Simulation summary

Within DFT-r2SCAN, O_i point defect near the interface of a-HfO2 on a-In3GaZn2O8 (distance to interface 1 = 5.1 Å, in a-HfO2, local coordination 2 Hf + 1 O at q = 0, 3 Hf at q = -2) (remark: one site in one model; the same calculation in HSE06 missed its lab check) is found to have a defect level (0/-2) above E_V of a-In3GaZn2O8 of 0.23 eV. Within DFT-r2SCAN, O_i point defect near the interface of a-Al2O3 on a-In3GaZn2O8 (2.7 Å into the amorphous In3GaZn2O8 from interface 1, bonded to 1 In + 1 O + 1 Zn at charge +1, bonded to 2 Ga + 1 In at charge -2) (remark: one site in one model; a metastable level in HSE06; the glass itself may hold the carrier; the defect moves or rebonds away from this site; not converged with the cell's size; the same calculation in HSE06 missed its lab check) is found to have a defect level (0/-1) above E_V of a-In3GaZn2O8 of 1.03 eV.